Computed values

DFT-PBEsol predicts that V_Pd[0] (next to 12 Pd) in CaPd7 (Fm-3m) (periodic cell with 32 atoms) has a mean density of states in a window of roughly ±0.4 eV centred on EF of 1.131 states/eV per atom.